Simulation summary

Within LDA, Ag2HgGeTe4 in I-4, tetragonal is found to have an E_f of 0.0 eV/atom.
PdRh2Pt in I-4m2 was studied in r2SCAN+SOC, where its E_f equals 0.0 eV/atom.
LaRhIn5 in P4/mmm was studied in PBEsol, where its E_f equals -0.5 eV/atom.
CaSnTe2 in P4/mmm, tetragonal was studied in LDA, where its E_f equals -1.0 eV/atom.
ordered Mg1.5Zn0.5GeO3 in Pm, monoclinic was studied in HSE06 (remark: doubtful: it includes the strain energy of another functional's geometry), where its E_f equals -1.9 eV/atom.
Within r²SCAN, Mo2SnN in P63/mmc, hexagonal is found to have an E_f of 0.0 eV/atom.
LiAsSe2 in R3m, rhombohedral was studied in LAK, where its E_f equals -0.4 eV/atom.
ordered In0.5Ga0.5Te0.25Se0.25S0.5 in Cm, monoclinic was studied in HSE06+D3(BJ), where its E_f equals -0.6 eV/atom.
CsIF6 in R-3m, rhombohedral was studied in r²SCAN, where its E_f equals -2.0 eV/atom.
Within r2SCAN+D3(BJ)-ATM, Sr2Sn3O8 in C2/m is found to have an E_f of -2.4 eV/atom.
stannite Ag2ZnSiSe4 was studied in r²SCAN, where its E_f equals -0.4 eV/atom.
Within LDA, Sc3Bi2S in Immm, orthorhombic is found to have an E_f of -1.2 eV/atom.
Li2HfBr6 in P-31m, trigonal was studied in r2SCAN+D3(BJ), where its E_f equals -1.9 eV/atom.
Within PET-MAD-S 1.6 (machine-learned potential), Ag5In in R32, rhombohedral is found to have an E_f of 0.0 eV/atom.
Within BEEF-vdW, ordered TaNi2Al1.5Ga1.5 in I4/mmm, tetragonal is found to have an E_f of -0.4 eV/atom.
Ca2AuPd in P4/mmm, tetragonal was studied in optPBE-vdW, where its E_f equals -0.8 eV/atom.
CaZn7O8 in P3m1, trigonal was studied in vdW-DF2, where its E_f equals -2.0 eV/atom.
BaCuZnGa in R3m, rhombohedral was studied in HSE06, where its E_f equals -0.3 eV/atom.
ordered NaAlS0.5Te0.5Se in C2, monoclinic was studied in HSE06 (remark: doubtful: it includes the strain energy of another functional's geometry), where its E_f equals -1.1 eV/atom.
Within HSE06, HfAgGa in Amm2, orthorhombic is found to have an E_f of -0.3 eV/atom.
SrAuZn in Imma, orthorhombic was studied in HSE06 (remark: doubtful: it includes the strain energy of another functional's geometry), where its E_f equals -0.4 eV/atom.
ordered Cs1.5K0.5PtH2 in P-4m2, tetragonal was studied in PET-OMAD-S (machine-learned potential), where its E_f equals -0.3 eV/atom.
Within WC, BaP in P-6m2, hexagonal (remark: doubtful: it includes the strain energy of another functional's geometry) is found to have an E_f of -1.0 eV/atom.
Ba2Bi2O5 in P4/mmm, tetragonal was studied in SCAN+rVV10, where its E_f equals -2.0 eV/atom.